Computed values

[BLYP] WAlC2 [P3m1], N substituting for C (next to 1 Al and 3 W), 1 in 18 (remark: doubtful: it includes the strain energy of another functional's geometry): substitution energy = -1.27 eV
[DFT-LDA] tetragonal SrNbIr2Al [I-4m2, tetragonal], W on the Nb site, on 1 of 5 sublattice sites (remark: doubtful: it includes the strain energy of another functional's geometry): substitution energy = 0.89 eV
[PET-MAD-S 1.6 (machine-learned potential)] Nb3S5 [P1], Zr substituting for Nb (site 3 of 6), 1 in 12: substitution energy = -0.95 eV
[PET-OMat-S (machine-learned potential)] trigonal Ag2Zn7 [P-31m, trigonal], Cd on the Ag site, on 1 of 6 sublattice sites: substitution energy = 0.30 eV
[GGA-PBEsol] tetragonal In2Ga3N5 [I-4m2, tetragonal], As on the N site (site 2 of 3), on 1 of 25 sublattice sites: substitution energy = 1.95 eV
[HSE] stannite Cu2HgSiTe4 [I-42m], In substituting for Cu, 1 in 8 (remark: doubtful: it includes the strain energy of another functional's geometry): substitution energy = 1.77 eV
[SevenNet-0 (machine-learned potential)] triclinic Ga7N2P3As2 [P1, triclinic], O on the N site (site 2 of 2), on 1 of 4 sublattice sites: substitution energy = -2.35 eV
[r2SCAN+rVV10] Al4P2AsSb [Amm2], Se substituting for As, 1 in 6 (remark: doubtful): substitution energy = 0.35 eV
[WC] hexagonal delafossite YCuO2, Re on the Y site, on 1 of 8 sublattice sites (remark: doubtful: it includes the strain energy of another functional's geometry): substitution energy = 8.58 eV
[SevenNet-0 (machine-learned potential)] monoclinic BaSr2SnN [P2/m, monoclinic], Eu on the Ba site, on 1 of 6 sublattice sites: substitution energy = -0.51 eV
[PET-OMat-S (machine-learned potential)] monoclinic BeZn5S3Se3 [Cm, monoclinic], Te on the S site (site 2 of 3), on 1 of 9 sublattice sites: substitution energy = 0.95 eV
[DFT-LDA] ZnTe, C on the Zn site, on 1 of 16 sublattice sites (remark: doubtful: it includes the strain energy of another functional's geometry): substitution energy = 5.46 eV